Simulation summary

orthorhombic GeSe, 2D slab, 3 layers by rev-vdW-DF2 => mean nearest-neighbour distance 2.563 angstrom, vertical distance between the top and bottom atoms 13.67 angstrom, mean layer spacing 5.541 angstrom